Computed values

the reaction Ru(acac)2(CO)2* → Ru(acac)(CO)2* + acac* on Ru(0001) precovered with 7.5 O per nm², 1.59 nm² cell, acac: acetylacetonate / r2SCAN+rVV10//rev-vdW-DF2 (remark: the same calculation in rev-vdW-DF2 missed its lab check on clean surfaces' barriers; only an estimate, as no saddle converged; the clean surface's value is doubtful) / transition-state energy relative to that on the clean surface, both referenced to the gas phase 1.18 eV
amorphous SiO₂ structure of typical density obtained via bond-switching moves, reaction Si-O + HBr → Si-Br + H-O of one molecule with one Si-O bond, lowest found in a search over such bonds / rev-vdW-DF2 on r2SCAN+rVV10 geometries (remark: the same calculation in r2SCAN+rVV10 missed its lab check on reaction energies; the glass is a bond-switching model) / net reaction energy E_rxn (reference: molecule in vacuum and empty glass matrix, negative values favorable) 0.03 eV